{"formula": "Si occupying one C site near the interface between (11-20)-oriented 4H-SiC and its SiO2 overlayer", "case": "4H-SiC region, 3.7 Å from interface no. 2, 4 Si in the site's first coordination shell", "xc": "DFT-HSE06", "remark": "one site in one model; its depth differs with its charge; this method missed its lab check", "isotropic Si-29 hyperfine coupling of the atom with the most spin (charge state +3) [MHz]": -104.8}
{"formula": "(-111) surface of monoclinic HfO2, bare at first, then loaded with 3.1 HCl per nm²", "case": "reaction HCl(g) → HCl(surface, split or whole), A = 1.31 nm² per surface cell", "xc": "HSE06//r2SCAN+rVV10", "remark": "not checked against measurements; a rebuilt layer, which a real surface needn't reach", "mean reaction energy (from zero up to this coverage) [eV]": -1.68, "mean reaction energy (from 1.5 per nm² up to this coverage) [eV]": -1.53}
{"formula": "amorphous In-Ga-Zn oxide (In:Ga:Zn = 1:2:1)", "case": "O atom (bonded to 1 In, 1 Ga and 1 Zn; 2.64 Å from the defect) at interstitial H (charge -1; as H on metal; nearest metals Ga at 1.7 Å, In at 2.1 Å, In at 2.4 Å, Zn at 2.8 Å and In at 3.0 Å)", "xc": "HSE06 on r2SCAN geometries", "remark": "such values missed their lab check; a learned potential made the glass; usually not the lowest form at this charge; includes a lasting rearrangement of the glass", "quadrupole coupling C_Q of ¹⁷O [MHz]": 4.54}
{"formula": "cubic strontium titanium trioxide", "case": "Ga_Sr defect", "xc": "DFT-HSE06", "remark": "the host's gap is unsure; this method missed its lab check", "transition level above valence band (+1/-1) [eV]": 2.95, "transition level below conduction band (+1/-1) [eV]": 0.38}
{"formula": "TiO2 (anatase, 8 f.u.) with Ti partially replaced by 2 Ga and 1 Mo", "case": "energetically most favorable arrangement found, no external stress, Cm space group, axes of the anatase parent cell with a ≤ b", "xc": "r2SCAN+rVV10", "remark": "not checked against measurements", "lattice constant a [Å]": 3.760, "lattice constant b [Å]": 3.776, "lattice constant c [Å]": 9.649, "volume per formula unit [Å³]": 34.24, "largest deviation of a cell angle from 90° [degrees]": 0.2}
{"formula": "dissociation of adsorbed SiCl3F into SiCl2F* and Cl* on Si-terminated t-WSi2(112) (tetragonal)", "xc": "RPBE//rev-vdW-DF2", "remark": "DFT didn't follow the whole path; the saddle is mainly another motion than the bond's breaking; the reactant is unbound in this method, so this means little", "activation barrier from the adsorbed reactant [eV]": 0.64}
{"formula": "the gas-phase reaction MgCl(NHMe) → MgCl + NHMe", "xc": "ωB97M-V//PBE0-D3(BJ) in PySCF", "remark": "not checked against measurements", "bond dissociation enthalpy at 298 K [kJ/mol]": 309.8}
{"formula": "Al2O3 on Ga-terminated GaAs(001)", "case": "model's 2 O atoms bonded to one Al and one Ga in the amorphous Al2O3 in a stack", "xc": "PBEsol on HSE06 geometries", "remark": "atoms' shifts narrowly missed their lab check; one small model of the interface", "mean initial-state O 1s binding-energy shift (relative to the mean line inside the amorphous Al2O3) [eV]": -1.28, "lowest initial-state O 1s binding-energy shift (relative to the mean line inside the amorphous Al2O3) [eV]": -1.36, "highest initial-state O 1s binding-energy shift (relative to the mean line inside the amorphous Al2O3) [eV]": -1.20}
{"formula": "elementary step Ir(CH2CHCH2)* + O* → Ir(CH2CCH2)* + OH* on Ir(211)", "xc": "optB88-vdW//rev-vdW-DF2", "remark": "the same calculation in rev-vdW-DF2 missed its lab check", "activation barrier from the separately adsorbed reactants [eV]": 1.77}
{"formula": "5-atom Al cluster on a free-standing MoS2 monolayer with 1/16 of the top-layer S atoms removed", "case": "unreacted with the surface", "xc": "DFT-PBEsol", "remark": "the same calculation in r2SCAN+rVV10 missed its lab check; the flat form isn't level", "energy of the heaped or upright form less the flat-lying form [eV]": -0.08}
{"formula": "GaN (wurtzite), Mg content 12.5% and Hf content 12.5% of cation sites", "case": "0 GPa, Ga36Mg6Hf6N48 quasirandom supercell, single configuration", "xc": "DFT (LDA)", "remark": "not checked against measurements", "static permittivity perpendicular to c (at fixed strain)": 10.28, "static permittivity along c (at fixed strain)": 12.62}
{"formula": "the gas-phase reaction GaCl(OH)2 → GaCl(OH) + OH", "xc": "CCSD(T)//PBE0-D3(BJ)", "remark": "not checked against measurements", "bond dissociation enthalpy at 298 K [kJ/mol]": 427.9}
{"formula": "cubic zirconium(III) nitride (ZrN)", "sg": "Fm-3m, No. 225", "case": "suspended (100)-oriented film, 0.23 nm in thickness,, number of atomic layers N = 1", "xc": "RPBE on rescaled r2SCAN geometries", "remark": "this method missed its lab check on elements' work functions", "work function [eV]": 3.58}
{"formula": "adsorbed PO on Ni/Si-terminated NiSi(111)", "xc": "rev-vdW-DF2", "shortest bond from adsorbate O to surface Si [Å]": 1.70, "shortest bond from adsorbate P to surface Si [Å]": 2.31, "O-P bond length within the adsorbate [Å]": 1.69}
{"formula": "amorphous Ga-Zn mixed oxide with a molar Ga-to-Zn ratio of 5:1", "case": "Ga atom (bonded to 5 O; 3.97 Å from the defect) at interstitial H (charge -1; as H on metal; nearest metals Ga at 1.7 Å, Ga at 2.0 Å, Ga at 2.2 Å, Ga at 2.7 Å and Ga at 2.9 Å)", "xc": "DFT-r2SCAN", "remark": "not checked against measurements; a learned potential made the glass; usually not the lowest form at this charge; without the cell's charged background, about 0.2 eV higher per unit of positive charge; with the core hole its sign may differ", "initial-state Ga 1s binding-energy shift (relative to its element's mean in the defect-free film) [eV]": -0.65, "initial-state Ga 1s binding-energy shift (relative to the same atom without the defect) [eV]": -0.26}
{"formula": "wurtzite gallium mononitride", "sg": "P63mc, No. 186", "case": "Mg_Ga–H_i center, q = 0, point group Cs", "xc": "RPBE at r2SCAN's lattice", "bond length H-N (at the defect) [Å]": 1.033, "distance H···N (to the nearest acceptor that the defect's H faces) [Å]": 2.245}
{"formula": "reaction TiCl4(g) + 3/2 [AlCl3]2(g) + 13/2 H2(g) → Al3Ti(s) + 13 HCl(g)", "xc": "RPBE//rev-vdW-DF2", "remark": "this method missed its lab check, putting depositions too far uphill", "electronic reaction energy [eV]": 13.15, "reaction free energy with each gas at 1 bar (200 °C) [eV]": 10.32, "reaction free energy with each gas at 1 bar (300 °C) [eV]": 9.74, "reaction free energy with each gas at 1 bar (400 °C) [eV]": 9.16}
{"formula": "clean Cu(111)", "case": "RuO4 adsorbed on a full inhibitor layer of benzenethiol (bound by PhSH → C6H5S* + ½ H2; 5.4 per nm²), less one molecule per cell,, slab cell with a surface area of 1.48 nm²", "xc": "r2SCAN+rVV10", "remark": "it binds more strongly between the inhibitors; the adsorbed precursor is ionized, so this holds only at about one per cell", "shortest distance from the molecule's Ru to an inhibitor's H [Å]": 3.03, "height of the precursor's Ru above the undisturbed layer's top heavy atom [Å]": 2.2, "net Bader charge of the adsorbed molecule [e]": -0.53}
{"formula": "osbornite (titanium(III) nitride)", "case": "vacancy-mediated niobium diffusion on the titanium sublattice, path: the lowest for long-range travel", "xc": "DFT-r2SCAN", "remark": "not checked against measurements", "lowest principal value of the saddle's elastic dipole less the ground state's orientation average (positive if it expands the crystal) [eV]": -1.4, "middle principal value of the saddle's elastic dipole less the ground state's orientation average (positive if it expands the crystal) [eV]": 4.7, "highest principal value of the saddle's elastic dipole less the ground state's orientation average (positive if it expands the crystal) [eV]": 30.3}
{"formula": "fluorinated ZnO(10-10) in the wurtzite structure, 11.9×10¹⁴ F/cm²", "case": "reaction Zn* + F* + Si(CH3)3(OCH3)(g) → Zn(OCH3)* + SiF(CH3)3(g) at a top Zn atom (originally bonded to 4 F and 1 O), A = 1.34 nm² per surface cell", "xc": "r2SCAN+rVV10", "remark": "not checked against measurements; the surface is metastable, as it has a lower form", "reaction energy of the ligand's uptake [eV]": -0.58}
{"formula": "gaseous IrCp(NMe3)", "case": "name: (cyclopentadienyl)(trimethylamine)iridium", "xc": "ωB97X-D3(BJ)", "shortest Ir-C distance (center to ligand) [Å]": 2.165, "longest Ir-C distance (center to ligand) [Å]": 2.300, "Ir-N distance [Å]": 2.148, "Cp-Ir-N angle [degrees]": 145}
{"formula": "Al(NEt2)3 adsorbed on α-cristobalite SiO2(101) with 4.9 single silanols per nm²", "case": "non-dissociative adsorption, θ = 0.61 nm⁻²", "xc": "HSE06-D3//r2SCAN+rVV10", "remark": "the same calculation in r2SCAN+rVV10 missed its lab check; counts from the monomer, though the vapour can be largely dimers; at best metastable, as a reacted form is lower in r2SCAN+rVV10", "adsorption energy (negative if bound) [eV]": -1.53}
{"formula": "rhombohedral barium metatitanate", "case": "F_i defect, dopant-favourable growth limit, μ_F − μ_F(elemental) = -3.37 eV", "xc": "r2SCAN with HSE06 band edges", "remark": "a lower state may be missing; not checked against measurements", "formation energy with Fermi level at valence band top (charge +1) [eV]": 0.85, "formation energy with Fermi level at valence band top (charge 0) [eV]": 4.13, "formation energy with Fermi level at valence band top (charge -1) [eV]": 6.16, "formation energy with Fermi level in mid gap [eV]": 2.83}
{"formula": "wurtzite AlN with Er on 8.33% of the cation sites", "case": "stress-free, one quasi-random Al44Er4N48 cell", "xc": "DFT-r2SCAN", "static permittivity perpendicular to c (at fixed strain)": 8.34, "static permittivity along c (at fixed strain)": 10.12}